Task: estimate the PBEsol result for tetragonal WSi2 [I4/mmm] (-1% uniaxial strain along [001]).
Answer: unit-cell parameter a 3.210 angstrom, unit cell dimension c 7.742 angstrom, crystal density 9.994 g cm⁻³, average distance from each atom to its closest neighbor 2.573 angstrom, shortest bond length from Si to its first coordination sphere 2.566 angstrom and longest Si bond length in the first coordination shell 2.618 angstrom
Experiment gives unstrained WSi2 (C11, tetragonal, I4/mmm) a = 3.211, c = 7.829 Å. Experiment gives unstrained WSi2 (I4/mmm) a density of 9.8 g/cm³.

Task: estimate the PBE result for Al₆N₅P [P3m1].
Answer: D(E) averaged from about 0.4 eV below to about 0.4 eV above EF 0.063 states/eV per atom

Q: What does LDA give for NbWP₂Br₂ [P-6m2]?
A: The D(E) averaged from about 0.2 eV below to about 0.2 eV above EF is 0.712 states/eV per atom.

Q: What does PBEsol give for BaS₃ (barium trisulfide) [P-42₁m] (remark: without LO-TO splitting)?
A: The highest Γ-point phonon frequency is 456 cm-1.